Within r2SCAN+U, orthorhombic Co2K2F7 (#40) is found to have a nearest-neighbour Co–F distance of 1.84 Å and a nearest-neighbour K–F distance of 2.56 Å.